With DFT (PBE), we obtain for PbBe3O4 in P-62c (remark: doubtful) a hole mass (harmonic mean over directions) of 2.187 m_e.
Calculations on Y3Sc2InN6 in Cm (+3% shear strain between [100] and [010]) with RPBE yield a hole mass (harmonic mean over directions) of 0.694 m_e.
With DFT (PBEsol), we obtain for GaInAl2N4 in P4/mmm (at 2 GPa) (remark: doubtful) a hole mass (harmonic mean over directions) of 0.483 m_e.
Calculations on La4N2O3 in Pnnm with DFT (PBE) yield a hole mass (harmonic mean over directions) of 1.783 m_e, a shear modulus (Hill average) of 26.69 GPa and a Young's modulus (Hill average) of 73.40 GPa.
With DFT (r2SCAN), we obtain for InBAlN3 in P2_1 a hole mass (harmonic mean over directions) of 0.953 m_e.
With DFT (LDA), we obtain for a two-dimensional structure of ordered Sn0.5Ge0.5Se2 (+1.2% biaxial strain in its plane) (remark: doubtful: the gap is so narrow that the bands may be inverted) a hole mass (harmonic mean over directions) of 0.356 m_e.
Calculations on CdSc2S4 in I-4 with SCAN yield a hole mass (harmonic mean over directions) of 2.457 m_e.
Calculations on a two-dimensional structure of indium(II) selenide (InSe) (+0.75% biaxial strain in its plane) with DFT (PBEsol) yield a hole mass (harmonic mean over directions) of 3.872 m_e, an energy relative to the unstrained cell of 0.788 meV/atom and a mean in-plane stress, positive in tension of 0.529 N/m.
With DFT (LDA), we obtain for Ba2SnTiO6 in P4mm (+3% shear strain between [001] and [100]) (remark: doubtful) a hole mass (harmonic mean over directions) of 1.090 m_e.
With GFN1-xTB (tight binding), we obtain for 6H-carborundum a hole mass (harmonic mean over directions) of 0.919 m_e. When it is measured, the hole mass is 1 m_e (6H, single overall value).
With r2SCAN+D3(BJ), we obtain for ZnSn3O4 in Pmm2 a hole mass (harmonic mean over directions) of 0.543 m_e.
Calculations on Mg2GeSiN4 in Pc (-1% uniaxial strain along [100]) with rSCAN yield a hole mass (harmonic mean over directions) of 1.504 m_e.
Calculations on PbHgSeTe in P3m1 with GLLB-SC yield a hole mass (harmonic mean over directions) of 0.360 m_e.
With PBE+D3(BJ), we obtain for Bi4S3Te3 in Cm a hole mass (harmonic mean over directions) of 0.308 m_e.
Calculations on PbTaAsO6 in P312 with DFT (r2SCAN) yield a hole mass (harmonic mean over directions) of 0.623 m_e, a shear modulus (Hill average) of 49.59 GPa, a Young's modulus (Hill average) of 130.6 GPa, an elastic constant C11 of 260.7 GPa and an elastic constant C12 of 138.3 GPa.
Calculations on Li5PS4Cl2 in Amm2 (-0.75% uniaxial strain along [010]) with TPSS yield a hole mass (harmonic mean over directions) of 1.387 m_e.
With rev-vdW-DF2, we obtain for WMoO6 in P21/m (-2% uniaxial strain along [001]) a hole mass (harmonic mean over directions) of 1.769 m_e, an energy relative to the unstrained cell of 0.810 meV/atom and a uniaxial stress, positive in tension of -0.594 GPa.
With DFT (LDA), we obtain for InGa3AlP5 in Cm (on the lattice of InGa3AlAs5) a hole mass (harmonic mean over directions) of 0.097 m_e.
With DFT (LDA), we obtain for MgGaAlO4 in Imma a hole mass (harmonic mean over directions) of 1.614 m_e.
With r2SCAN+rVV10, we obtain for SnZnO2 in P4mm (remark: doubtful) a hole mass (harmonic mean over directions) of 1.013 m_e.
With PW91, we obtain for ordered Sn0.25Si0.75S2 in C2 (+3.6% shear strain between [010] and [001]) (remark: doubtful) a hole mass (harmonic mean over directions) of 1.528 m_e.
With DFT (PBE), we obtain for InGa2AlO6 in R3 (+1.2% biaxial strain in the (0001) plane) (remark: doubtful) a hole mass (harmonic mean over directions) of 1.673 m_e.
With DFT (PBEsol), we obtain for Ca2TiSnO6 in Fm-3m (remark: doubtful) a hole mass (harmonic mean over directions) of 1.103 m_e.
Calculations on cadmium(II) sulfate (CdSO4) in Cmcm (on the lattice of MgSO4) with LDA+U yield a hole mass (harmonic mean over directions) of 1.281 m_e.